Computed values

An O atom (bonded to 1 In, 1 Ga and 1 Zn; 3.29 Å from the defect) at interstitial H (charge -1; as a hydroxyl; nearest metals Zn at 2.6 Å, In at 2.7 Å, Ga at 2.7 Å, Zn at 2.8 Å and Ga at 2.9 Å) in amorphous InGaZnO4 of low density (4.75 g/cm³) was studied in LAK on r²SCAN geometries (remark: such values missed their lab check; a learned potential made the glass; metals trap two of the electrons, and in HSE06 such forms are almost never as stable as charge +1; includes a lasting rearrangement of the glass), where its ¹⁷O C_Q equals 4.62 MHz.